rock-salt strontium selenide in Fm$\bar{3}$m | r²SCAN+D3(BJ) | Voigt–Reuss–Hill shear modulus: 31.02 GPa | E$_{VRH}$: 76.18 GPa | stiffness matrix element C11: 110.7 GPa | stiffness matrix element C12: 14.66 GPa | stiffness matrix element C44: 22.98 GPa
ZrAgZnC$_{2}$ in I$\bar{4}$m2 | PET-OMAD-S (machine-learned potential) | Voigt–Reuss–Hill shear modulus: 15.72 GPa | E$_{VRH}$: 44.88 GPa | stiffness matrix element C11: 142.1 GPa | stiffness matrix element C12: 106.1 GPa | stiffness matrix element C13: 69.52 GPa | stiffness matrix element C33: 153.4 GPa
molybdenum phosphide in I4$_{1}$md | PET-OMAD-S (machine-learned potential) (remark: doubtful: differences from other cells or methods may come from unequal k-meshes, smearings or other settings) | Voigt–Reuss–Hill shear modulus: 89.91 GPa | E$_{VRH}$: 237.4 GPa | stiffness matrix element C11: 331.5 GPa | stiffness matrix element C12: 197.9 GPa | stiffness matrix element C13: 162.6 GPa | stiffness matrix element C33: 287.2 GPa
KSrIn3P4 in P-43m | MACE-MPA-0 (machine-learned potential) | Voigt–Reuss–Hill shear modulus: 7.62 GPa | E$_{VRH}$: 21.45 GPa | stiffness matrix element C11: 58.47 GPa | stiffness matrix element C12: 28.55 GPa | stiffness matrix element C44: 4.68 GPa | Poisson's ratio ν$_{H}$ in the Hill approximation: 0.407